First-principles data

At the mBJ level, LiTaN2 (space group R-3m) (remark: doubtful) shows a hole effective mass (harmonic mean over directions) of 0.476 m₀.

According to GGA-PBEsol, orthorhombic ordered Zr0.75Hf0.25O2 (space group Pmm2) (under uniaxial strain of +1.5% in the [100] direction) has a volume per atom of 11.1 Å³/atom.

At the GGA-PBE level, tetragonal TiNiAl2 (space group I4/mmm) (under uniaxial strain of +3% in the [001] direction) shows a DOS near E_F (about ±0.2 eV) of 0.974 states/eV per atom, an average Fermi velocity of 2.274 10⁵ m/s, a spin polarization around the Fermi energy of 13.18 %, a highest spin magnetic moment among all atomic sites of 0.726 Bohr magnetons, a ΔE vs. the undeformed cell of 0.036 meV per atom and a uniaxial normal stress (compression negative) of 0.246 GPa.

According to PET-OMat-S (machine-learned potential), trigonal PbTiCSn (space group P3m1) has a lowest zone-centre optic mode frequency (negative when imaginary) of 34.45 1/cm.

According to LDA, orthorhombic V3C2 (space group Pnma) (remark: doubtful: it includes the strain energy of another functional's geometry) has an E_f of -0.52 eV per atom.

According to GGA-PBE, RuNbO4 (space group Cmmm) (+0.75% shear strain between [100] and [010]) has a magnetization M of 0.17 μ_B/atom.

According to PBE0, monoclinic In2AlP2As (space group Cm) (uniaxial ε_[010] = +2%, ε_⊥ = 0) has a computed band gap of 2.36 eV.

At the PBE0@PBE level, monoclinic SnPtS4 (space group P2/m) (under biaxial strain of -1% in the (100) plane) shows a computed minimum direct energy gap of 2.474 eV.

According to GGA-PBE, cubic ordered Si0.5Ge0.5 (space group Fm-3m) (remark: doubtful) has a DOS near E_F (about ±0.4 eV) of 0.513 states/eV per atom.

At the SevenNet-0 (machine-learned potential) level, Zr6TiTe2 (space group P-62m) shows a G_VRH of 25.87 GPa, an E_Hill of 70.56 GPa, a C11 of 133.3 GPa, a C12 of 83.62 GPa, a C13 of 64.18 GPa and a C33 of 101.5 GPa.

At the r²SCAN level, rhombohedral FeVN2 (space group R-3m) shows a DOS near E_F (about ±0.2 eV) of 0.820 states/eV per atom and an average Fermi velocity of 2.533 10⁵ m/s.

At the MACE-MPA-0 (machine-learned potential) level, Ga3AlN2As2 (space group Cmm2) (+2% biaxial strain in the (001) plane) (remark: doubtful: it relaxed to a cell whose proportions differ from the given one's by over 8%) shows a ΔE vs. the undeformed cell of 3.317 meV per atom and a mean in-plane stress (negative in compression) of 1.582 GPa.

According to GGA-PBE, Hf3ZrO8 (space group Amm2) (+1.8% shear strain between [010] and [100]) has a mean nearest-neighbor separation of 2.074 Å, a smallest first-neighbour distance of oxygen of 2.071 Å and a longest O–X distance (X = first-shell neighbor) of 2.082 Å.

According to r²SCAN, wurtzite cadmium selenide (space group P63mc) (under biaxial strain of +1.2% in the (0001) plane) has a lowest zone-centre optic mode frequency (negative when imaginary) of 35.06 1/cm.

According to GGA-PBEsol, triclinic Sn2GeSiO8 (space group P1) has a hole effective mass (harmonic mean over directions) of 1.454 m₀ and an energy relative to the P2/m ordering of -13.38 meV per atom.

At the PBE+U level, NaLiMnO3 (space group Fdd2) shows an E_f of -2.01 eV per atom.

According to GGA-PBEsol, trigonal CdSiMoO6 (space group P312) (under uniaxial strain of +2.4% in the [1-100] direction) has a cell parameter a of 5.009 Å, a unit-cell edge length c of 4.760 Å, a density of 5.436 g/cc, a mean nearest-neighbor separation of 1.861 Å, a smallest first-neighbour distance of cadmium of 2.295 Å and a longest Cd–X distance (X = first-shell neighbor) of 2.353 Å.

According to SevenNet-0 (machine-learned potential), trigonal ordered In0.5Al0.5Sb (space group P3m1) has a lowest zone-centre optic mode frequency (negative when imaginary) of 45.00 1/cm.

At the vdW-DF-cx level, rhombohedral CrCoO3 (space group R3c) (remark: not the ground state) shows an E_f of -1.70 eV per atom.

At the revPBE+D3(BJ) level, rhombohedral AgAlSSe (space group R3m) (remark: doubtful) shows a G_VRH of 7.81 GPa, an E_Hill of 22.42 GPa, a C11 of 68.43 GPa, a C12 of 50.04 GPa, a C13 of 52.04 GPa and a C33 of 87.73 GPa.

At the GGA-PBEsol level, monoclinic CaLa2SnO6 (space group P21/c) shows a volume per atom of 14.2 Å³/atom.

At the r2SCAN+rVV10 level, orthorhombic Pb3SeO6 (space group Cmcm) shows an E_f of -1.13 eV per atom.

According to GLLB-SC, monoclinic ZnCd2WN4 (space group Pc) (under biaxial strain of -1.5% in the (001) plane) has an average electron effective mass of 0.70 m₀.

According to LDA, monoclinic CdMg5Te6 (space group C2) (under uniaxial strain of +2% in the [010] direction) has an average electron effective mass of 0.39 m₀.